First-principles data

At the DFT-r2SCAN level, Tm2Mn3Si5 in P4/mnc shows a Fermi-level density of states of 0.42 per eV per atom. According to DFT-r2SCAN, Pd8Au3 in C2/m, no. 12 has a Fermi-level density of states of 1.19 per eV per atom. At the DFT-r2SCAN level, Au6GaBi in P4/mmm, no. 123 shows a Fermi-level density of states of 0.33 per eV per atom. According to DFT-r2SCAN, CaMgAuIn in C2/m, no. 12 has a Fermi-level density of states of 0.41 per eV per atom. At the DFT-r2SCAN level, Sr2RhPtZn6 in Fm-3m shows a Fermi-level density of states of 0.29 per eV per atom. According to DFT-r2SCAN, TiTaW4 in Cmmm has a Fermi-level density of states of 0.67 per eV per atom. At the DFT-r2SCAN level, YTi2In4 in I4/mmm, no. 139 shows a Fermi-level density of states of 0.53 per eV per atom. At the DFT-r2SCAN level, CaAlIrO6 in P-31c shows a Fermi-level density of states of 0.22 per eV per atom.